Computed values

At the r2SCAN+rVV10 level, the point defect Ir_{Al} in Al₄Sb₃As (P4̄3m, no. 215) (an ordered alloy) (remark: the spin is unsure; a lower state may be missing) shows a no. of unpaired electrons for defect charge +1 of 1 and an Ir local moment for q = +1 (PAW sphere) of 0.35 μB.
According to r2SCAN, the point defect Pᵢ in Si₂CN₄ (Aea2, no. 41) (remark: the spin is unsure; a lower state may be missing) has a no. of unpaired electrons for defect charge -3 of 0.0, a P local moment for q = +2 (PAW sphere) of 0.37 μB, a P local moment for q = 0 (PAW sphere) of 0.36 μB and a P local moment for q = -2 (PAW sphere) of 0.38 μB.